First-principles data

[PET-OMAD-S+D3(BJ) (machine-learned potential)] InSc₂Al₃N₆ (Amm2): bulk modulus = 237 GPa
[PET-OMAD-S (machine-learned potential)] Sc₄In₃N₇ (R3m): bulk modulus = 188 GPa
[PET-MAD-S 1.6 (machine-learned potential)] HgPbTe₂ (P4/mmm): bulk modulus = 42 GPa
[PET-OMat-S (machine-learned potential)] IrCuAl₃ (P3m1): bulk modulus = 132 GPa